PBEsol gives Ag1 Mo6 (Fmmm, #69) a density of states within about 0.2 eV of the Fermi level of 0.614 states/eV per atom.

PET-OMat-S (machine-learned potential) gives Cr4 Fe1 Nb5(1 1 0) (P4/mmm, #123) (t_film = 6.5 Å) a surface energy of 2.40 J/m2.